At the dielectric-dependent PBE0 level, amorphous Ti0.6P0.4O2.2 on 4H-SiC (remark: a learned potential made the glass) shows a calculated energy gap of the insulator of 5.920 eV.
According to dielectric-dependent PBE0, the 4H-SiC–a-Nb0.6Si0.4O2.3 interface (remark: a learned potential made the glass) has a calculated energy gap of the insulator of 6.138 eV.
At the dielectric-dependent PBE0 level, the gallium nitride–a-Al0.9Lu0.1O1.5 interface (remark: a learned potential made the glass) shows a calculated energy gap of the insulator of 6.839 eV.
According to dielectric-dependent PBE0, the 4H-SiC–a-Ge0.8Ta0.2O2.1 interface (remark: a learned potential made the glass) has a calculated energy gap of the insulator of 6.744 eV.
According to dielectric-dependent PBE0, amorphous Al0.8Sn0.2O1.6 on GaN (remark: a learned potential made the glass) has a calculated energy gap of the insulator of 5.485 eV.
At the dielectric-dependent PBE0 level, the 4H-SiC–a-Ge0.9Ta0.1O2.05 interface (remark: a learned potential made the glass) shows a calculated energy gap of the insulator of 6.635 eV.
According to dielectric-dependent PBE0, the 1L-MoSe2–a-Si0.8Ti0.2O2 interface (remark: a learned potential made the glass; this method failed its lab check) has a calculated energy gap of the insulator of 7.757 eV.
According to dielectric-dependent PBE0, amorphous Si0.8Ti0.2O2 on 4H-SiC (remark: a learned potential made the glass) has a calculated energy gap of the insulator of 7.758 eV.
At the dielectric-dependent PBE0 level, the Ge7Sn–a-CaO interface (remark: a learned potential made the glass; this method failed its lab check) shows a calculated energy gap of the insulator of 4.768 eV.
At the dielectric-dependent PBE0 level, the 4H-SiC–a-Ta0.8Nd0.2O2.3 interface (remark: a learned potential made the glass; 4f levels left out) shows a calculated energy gap of the insulator of 5.635 eV.
According to dielectric-dependent PBE0, the 4H-SiC–a-GaScO3 interface (remark: a learned potential made the glass) has a calculated energy gap of the insulator of 5.433 eV.
According to dielectric-dependent PBE0, the SiGe–a-Sr0.6Hf0.4O1.4 interface (remark: a learned potential made the glass; this method failed its lab check) has a calculated energy gap of the insulator of 5.570 eV.
According to dielectric-dependent PBE0, the 4H-SiC–a-Y0.8Ba0.2O1.4 interface (remark: a learned potential made the glass) has a calculated energy gap of the insulator of 5.298 eV.
At the dielectric-dependent PBE0 level, the 4H-SiC–a-Hf0.6Sr0.4O1.6 interface (remark: a learned potential made the glass) shows a calculated energy gap of the insulator of 5.918 eV.
According to dielectric-dependent PBE0, the 1L-WS2–a-La0.6B0.4O1.5 interface (remark: a learned potential made the glass; this method failed its lab check) has a calculated energy gap of the insulator of 6.406 eV.
At the dielectric-dependent PBE0 level, the 4H-SiC–a-Sn0.6Al0.4O1.8 interface (remark: a learned potential made the glass) shows a calculated energy gap of the insulator of 3.961 eV.
At the dielectric-dependent PBE0 level, the gallium nitride–a-Ti0.6Al0.4O1.8 interface (remark: a learned potential made the glass) shows a calculated energy gap of the insulator of 5.345 eV.
At the dielectric-dependent PBE0 level, the 4H-SiC–a-LaTaO4 interface (remark: a learned potential made the glass) shows a calculated energy gap of the insulator of 5.797 eV.
According to dielectric-dependent PBE0, the 4H-SiC–a-Sc0.6Al0.4O1.5 interface (remark: a learned potential made the glass) has a calculated energy gap of the insulator of 6.452 eV.
At the dielectric-dependent PBE0 level, the gallium nitride–a-Si0.9Ho0.1O1.95 interface (remark: a learned potential made the glass; 4f levels left out) shows a calculated energy gap of the insulator of 8.700 eV.
According to dielectric-dependent PBE0, the 1L-MoSe2–a-HfO2 interface (remark: a learned potential made the glass; this method failed its lab check) has a calculated energy gap of the insulator of 6.232 eV.
According to dielectric-dependent PBE0, the gallium nitride–a-Si0.9P0.1O1.76N0.2 interface (remark: a learned potential made the glass) has a calculated energy gap of the insulator of 8.492 eV.
At the dielectric-dependent PBE0 level, the gallium nitride–a-Si0.9Al0.1O1.95 interface (remark: a learned potential made the glass) shows a calculated energy gap of the insulator of 9.318 eV.
At the dielectric-dependent PBE0 level, the gallium nitride–a-Ta0.6Dy0.4O2.1 interface (remark: a learned potential made the glass; 4f levels left out) shows a calculated energy gap of the insulator of 5.955 eV.
At the dielectric-dependent PBE0 level, amorphous Mg0.8Nb0.2O1.11N0.12 on GaN (remark: a learned potential made the glass) shows a calculated energy gap of the insulator of 5.410 eV.
At the dielectric-dependent PBE0 level, amorphous Ga0.6Al0.4O1.5 on 3C-SiC (remark: a learned potential made the glass; this method failed its lab check) shows a calculated energy gap of the insulator of 5.384 eV.
According to dielectric-dependent PBE0, the 1L-MoS2–a-Mg0.7Hf0.3O1.3 interface (remark: a learned potential made the glass; this method failed its lab check) has a calculated energy gap of the insulator of 5.996 eV.
According to dielectric-dependent PBE0, the InAlAs2–a-Nb0.7Si0.3O2.35 interface (remark: a learned potential made the glass; this method failed its lab check) has a calculated energy gap of the insulator of 5.713 eV.
At the dielectric-dependent PBE0 level, the 1L-MoS2–a-Si0.7Al0.3O1.59N0.18 interface (remark: a learned potential made the glass; this method failed its lab check) shows a calculated energy gap of the insulator of 8.083 eV.
At the dielectric-dependent PBE0 level, the gallium nitride–a-Hf0.5Ti0.5O1.45N0.36 interface (remark: a learned potential made the glass) shows a calculated energy gap of the insulator of 4.006 eV.
At the dielectric-dependent PBE0 level, the gallium antimonide–a-Ba0.8Ge0.2O1.2 interface (remark: a learned potential made the glass; this method failed its lab check) shows a calculated energy gap of the insulator of 4.671 eV.
According to dielectric-dependent PBE0, the gallium nitride–a-Ga0.7Hf0.3O1.65 interface (remark: a learned potential made the glass) has a calculated energy gap of the insulator of 5.284 eV.